In-Ga-O in the amorphous phase (In:Ga at. ratio 1:1), O atom (bonded to 1 In and 2 Ga; 2.49 Å from the defect) at an O vacancy holding one H (charge -1; as H on metal; the missing O was bonded to 1 In and 3 Ga; nearest metals In at 1.5 Å, Ga at 1.7 Å, Ga at 2.1 Å, Ga at 2.7 Å and Ga at 3.0 Å) by HSE06 on r2SCAN geometries (remark: such values missed their lab check; a learned potential made the glass; metals trap two of the electrons, and in HSE06 such forms are almost never as stable as charge +1; includes a lasting rearrangement of the glass) → NQCC C_Q for ¹⁷O 6.61 MHz
gaseous CuCl(SMe2), name: chloro(dimethyl sulfide)copper by binary-encounter-Bethe (BEB) theory on G0W0 levels//ωB97X-D3(BJ) (remark: not checked against measurements) → Maxwellian electron-impact ionization rate coefficient at Te = 2 eV 4.9e-16 m³/s, Maxwellian electron-impact ionization rate coefficient at Te = 3 eV 3.5e-15 m³/s, Maxwellian electron-impact ionization rate coefficient at Te = 5 eV 2.1e-14 m³/s, Maxwellian electron-impact ionization rate coefficient at Te = 10 eV 1.1e-13 m³/s
boundary diffusion of Hf in fcc Cu along the Σ11 (113)[1-10] symmetric tilt boundary by RPBE (remark: the same calculation in r2SCAN missed its lab check) → activation enthalpy of diffusion in the [1-10] direction, including any defect formation enthalpy 1.24 eV, activation enthalpy of diffusion in the [33-2] direction, including any defect formation enthalpy 1.45 eV, change in diffusion activation energy from bulk to boundary (direction of lowest activation energy) -0.21 eV, Ea,gb(min) − Ea,bulk + ΔE_seg -0.53 eV
amorphous InGaZnO₄ surface with 6.9 OH groups per nm², band of the O-H stretch of weakly hydrogen-bonded OH bonded to Ga and In (one mode per cell) at the reacting site before the step O-H* + O-SiH3* → (O)2SiH2* + H2 (earlier: SiH3(NiPr2) binds at O-H and loses NiPr2 as HNiPr2), cell covering 1.2 square nanometres by PBEsol (remark: one small patch, and a learned potential made the glass) → average interatomic distance in the bonds that stretch 0.982 Å
AlN glass, reaction Al-N + H2S → Al-SH + H-N of one molecule with one Al-N bond, at a typical 1.9 Å Al–N bond (attacked Al with CN = 4 to N, leaving N bound to 4 Al, angles 112°, 116° and 121° to the bond), final state by r2SCAN+rVV10 (remark: a learned potential made the glass; other bonds change too; the molecule falls apart with no barrier; the attacked bond doesn't fully break) → distance between the attacked Al and the leaving N 1.90 Å, Al–S distance (attacked atom to the molecule's S) 2.60 Å, distance of the transferred hydrogen atom from the molecule's sulfur atom 2.20 Å, leaving N–transferred H separation 1.03 Å
SiH₃(ads) on Si-terminated t-MoSi₂(112) (I precoverage = 6.5 nm⁻²), 1.24 nm² of surface per periodic cell by optB88-vdW//rev-vdW-DF2 (remark: the same calculation in rev-vdW-DF2 missed its lab check on clean surfaces; the surface itself rearranges; the layer has a lower arrangement that the search missed) → energy of formation from SiH₄(g) and H₂(g) 0.21 eV, adsorption energy penalty vs. the clean surface (positive = weaker binding) 1.02 eV
Re substituting for Ta in amorphous Ni₅₀Ta₅₀, mean across local environments, one per site by PBEsol on r2SCAN geometries (remark: not checked against measurements; a learned potential made the glass; only 2 sites gave a value; sites were chosen for an easy hop of the host's atom) → binding energy of the solute–V_Ta pair at neighbouring sites (positive = bound) -0.57 eV, migration energy for exchange with a neighbouring Ta vacancy 0.74 eV
surface dissociation step RuO(OH)* + * → RuO₂* + H* on Al/Ru-terminated RuAl(110) by r2SCAN+rVV10//rev-vdW-DF2 (remark: the same calculation in rev-vdW-DF2 missed its lab check; the slab's lower magnetic state isn't used) → energy barrier for the surface reaction from the adsorbed initial state 0.98 eV